Computed values

C4H10Cl2N10Zn (C2/c, #15), external pressure of 4 GPa
functional: HISS
remark: doubtful
hole conductivity effective mass (directional harmonic mean): 6.027 m_e